crystal & system & theory & remark & highest occupied level relative to vacuum on the atom side [eV] & lowest unoccupied level relative to vacuum on the atom side [eV] \\
\hline
one Ga atom on free-standing monolayer 1H-MoS$_{2}$ with O substituting both S atoms of one column & where it lands, in a periodic sheet of 81 atoms & HSE06+rVV10 on r2SCAN+rVV10 geometries & the spin state depends on the k-mesh & -4.46 & -4.12 \\